Simulation summary

- clean (-111) face of ZrO2 in the monoclinic phase, S atom (bonded to 6 F) of intact adsorbed SF6, adsorbate coverage of 0.75 per nm²: r²SCAN ΔSCF on r²SCAN+rVV10 geometries (remark: its lab check passed, but had no case like this; less sure, as electrons probably drifted into a level that the hole pulls down; functionals disagree widely) S 2p3/2 BE (vs. E_vac of the adsorbate-free surface, one-point calibration to experiment) 178.66 eV
- SiO2 on InGaZnO4 (both amorphous), added S atom (bonded to 1 Si at 2.13 Å, 1 Ga at 2.31 Å and 1 In at 2.60 Å; 0.7 Å into the amorphous InGaZnO4 from the interface) at an O vacancy with added S (charge 0; 0.7 Å into the amorphous InGaZnO4 from the interface) in a stack: HSE06 ΔSCF (remark: atoms' shifts narrowly missed their lab check; one small model of the interface) S 2p3/2 BE vs. amorphous InGaZnO4 VBM (calibrated to one measured line) 158.87 eV